Computed values

formula & system & theory & remark & result \\
\hline
hydroxylated α-Al2O3(0001), with 15.3 bridging OH per nm² & surface O atom (bonded to H and 2 Al, and to V of the adsorbate; donating 2 H bonds to O; level with the adsorbate-free surface's top heavy atom; one of 2 alike) beside the adsorbed product of the step O-H* + VOCl3 → O-VOCl2* + HCl, coverage 0.73 per nm² & r2SCAN ΔSCF on r2SCAN+rVV10 geometries & its lab check passed, but had no case like this; the product may have lower forms & O 1s BE (vs. E$_{vac}$ of the adsorbate-free surface, one-point calibration to experiment) 535.71 eV; O 1s BE shift from the substrate signal 1.47 eV; O 1s BE shift from the substrate line (initial-state part only) 0.99 eV; relaxation contribution to the O 1s chemical shift with respect to the substrate peak 0.48 eV \\
gaseous ZnMe(NCO) & name: (isocyanato)(methyl)zinc & G0W0@ωB97X-D3(BJ)//ωB97X-D3(BJ) & not checked against measurements & binding energy of the occupied level numbered 2 from the HOMO, degenerate sets counted once 11.4 eV; binding energy of the occupied level numbered 3 from the HOMO, degenerate sets counted once 14.3 eV; binding energy of the occupied level numbered 4 from the HOMO, degenerate sets counted once 15.2 eV; binding energy of the occupied level numbered 5 from the HOMO, degenerate sets counted once 15.2 eV; binding energy of the occupied level numbered 6 from the HOMO, degenerate sets counted once 15.2 eV; binding energy of the occupied level numbered 7 from the HOMO, degenerate sets counted once 16.7 eV \\
clean Cu(100) & Cl atom (bonded to 4 Cu of the surface) of reacted SiH2Cl2 (split into ClH2Si (on Cu) and Cl (on Cu)), 0.99 nm⁻² coverage & r2SCAN ΔSCF on r2SCAN+rVV10 geometries & not checked against measurements; other products may be lower & ΔBE(Cl 2p3/2) vs. Cl bonded to Si in SiH$_2$Cl$_2$(g) (adsorbate-free surface work function Φ added) -3.15 eV; Cl 2p3/2 BE shift, initial-state part (adsorbate-free surface WF added, reference: Cl bonded to Si in gas-phase SiH$_2$Cl$_2$) 0.28 eV; Cl 2p3/2 BE shift due to final-state effects, referenced to Cl bound to Si in SiH$_2$Cl$_2$ vapor (WF of the adsorbate-free surface added to the BE) -3.43 eV \\
bare GaP(110) surface & etch step (*P)2(*PH)GaF → the surface without it + GaF(g) (GaF leaving; once the site has reacted with 1 HF), simulation cell with a 1.25 nm² cross-section parallel to the surface & r2SCAN+rVV10 & not checked against measurements; a spin crossing wasn't calculated; a structure isn't fully relaxed; it's only for a move to another site; its electronic state is in doubt; the saddle may be that of another motion & energy barrier 3.17 eV; reverse barrier height referenced to the adsorbed products 1.18 eV \\